DFT results

compound & symmetry & theory & result \\
\hline
ZrSc$_{2}$La & #160 & r2SCAN & states at the Fermi level per eV per atom of its element (La 5d) 1.05; states at the Fermi level per eV per atom of its element (La 4f) 0.14; states at the Fermi level per eV per atom of its element (Sc 3d) 0.81; states at the Fermi level per eV per atom of its element (Zr 4d) 1.07 \\
Cr$_{4}$NbTa & #216 & r2SCAN & states at the Fermi level per eV per atom of its element (Ta 5d) 0.60; states at the Fermi level per eV per atom of its element (Nb 4d) 0.67; states at the Fermi level per eV per atom of its element (Cr 3d) 0.94 \\